stannite copper cadmium germanium selenide (I-42m), under uniaxial strain of +1.2% in the [110] direction by SOGGA => volume 22.5 Å³/atom
MnRuRhGa (R3m) by HSE06 => density of states within about 0.4 eV of the Fermi level 0.310 states/eV per atom, largest spin moment on one atom 3.954 μB
Li4CuBr5 (R3m), +2% uniaxial strain along [11-20] by r2SCAN => electron effective mass 0.38 m_e
VMnIrRh (Pmmm), +1.5% isotropic strain within the (001) plane by optB88-vdW (remark: doubtful) => density of states within about 0.2 eV of the Fermi level 0.876 states/eV per atom, mean Fermi velocity 4.126 10⁵ m/s, spin polarisation near the Fermi level -29.35 %, largest spin moment on one atom 2.250 μB
C6H12 (P21/c), at p = 3 GPa by r2SCAN+D3(BJ) => electron effective mass 1.35 m_e
Sc3Ag3VTe8 (R-3m) by PET-OMat-S (machine-learned potential) => shear modulus (Hill average) 10.28 GPa, Young's modulus (Hill average) 28.58 GPa, elastic constant C11 63.43 GPa, elastic constant C12 29.17 GPa, elastic constant C13 37.14 GPa, elastic constant C33 57.95 GPa
ScMnPt2 (P4/mmm), (001) biaxial strain, ε_∥ = -3.6%, ε_⊥ = 0 by SevenNet-0 (machine-learned potential) => energy relative to the unstrained cell 46.12 meV/atom, mean in-plane stress, positive in tension -14.16 GPa
C2Cl4N3P (Cmcm) by r2SCAN+D4 => computed smallest direct gap 4.000 eV
TaPt3S3Se5 (P3m1) by rVV10 (remark: without LO-TO splitting) => highest zone-center phonon 304 cm-1
AuIn3Sb2Te2 (P-4m2) by PET-MAD-S 1.6 (machine-learned potential) => volume 34.1 Å³/atom
GaAlSb2 (P3m1) by LDA => electron effective mass 0.08 m_e
Al2TaC2 (C2/c) by PET-OMAD-S (machine-learned potential) => formation energy 0.04 eV/atom
NiAu7 (I4/mmm) by HSE12s => computed band gap 0.00 eV
K2Pt4SeS5 (Cm) by evGW0@r2SCAN => computed band gap 2.17 eV
FePd4Ni4 (I4/mmm) by EAM (force field) => volume 12.9 Å³/atom
Sr4SeTe3 (Cmmm), under uniaxial strain of +1.2% in the [100] direction by PBEsol => computed smallest direct gap 1.518 eV